| compound | system | method | remark | Rh 3d5/2 binding energy (referenced to the Fermi level, calibrated to one measured line) [eV] | Rh 3d5/2 binding energy shift relative to the substrate peak [eV] |
|---|---|---|---|---|---|
| bare (111)-oriented rhodium surface | surface Rh atom (bonded to 9 Rh, and to O of the adsorbate; 0.1 Å above the adsorbate-free surface's top heavy atom) beside intact adsorbed tBuOH, adsorbed at a surface density of 1.01 × 10¹⁴ per cm² | PBEsol ΔSCF on r²SCAN+rVV10 geometries | its lab check passed, but had no case like this | 306.99 | -0.23 |